| formula | case | functional | remark | segregation energy relative to a substitutional site in bulk Ir (negative = favorable segregation) [eV] |
|---|---|---|---|---|
| oxygen at the Σ7 (321)[$\bar{1}$11] symmetric tilt grain boundary in fcc iridium | substituting for Ir in the grain-boundary plane, one solute per 0.83 nm² of GB area | r²SCAN | this method missed its lab check; the solute relaxes over 1 Å off that site | -0.65 |